Simulation summary

WB on diamond(001); DFT (r2SCAN); interface energy E_int 5.06 J m-2
film of Zn3Pt on HfO2; DFT (r2SCAN) (remark: a learned potential made the glass; this method failed a lab check: effective work function on HfO₂); effective gate work function φm,eff 4.017 eV